Within r2SCAN, the neutral Rh vacancy (site 4 of 5) in VFeRh14 (space group P4/mmm) (32-atom cell) is found to have a mean outward shift of the defect site's first shell of neighbours of -0.044 Å and a largest shift of a host atom of 0.045 Å.
Within TM, a neutral Al-on-Ni antisite defect in D019 Ni3Al (24-atom cell, Ni-rich) (remark: doubtful: it includes the strain energy of another functional's geometry) is found to have a formation energy of 0.8 eV.
Within HSE06, a neutral Cu-on-Pd antisite defect (5-fold site) in La2Pd3CuAl4 (space group P-4m2) (30-atom cell) is found to have a density of states within about 0.4 eV of the Fermi level of 0.582 states/eV per atom.
Within r2SCAN, Y2SSe2 (space group C2/m) is found to have a volume of 28 Å³ per atom.
Within optB88-vdW, a Cd-on-Li substitution in NaLiPo (space group P4/nmm) (1 in 8) is found to have a calculated widest gap near the Fermi level of 0.673 eV and a calculated gap between filled and empty levels of 0.000 eV.
Ti2Pd2InGa (space group P-6m2) was studied in PBEsol, where its density of states within about 0.4 eV of the Fermi level equals 0.715 states/eV per atom.
W substituting for Mo in ScHfMo4 (space group F-43m) (1 in 16) was studied in BLYP, where its density of states within about 0.4 eV of the Fermi level equals 0.836 states/eV per atom.
Within DD-PBE0, a Ti-on-Sn substitution in MgTl2SnS4 (space group I-42m) (1 in 4) is found to have a calculated widest gap near the Fermi level of 1.776 eV and a calculated gap between filled and empty levels of 1.776 eV.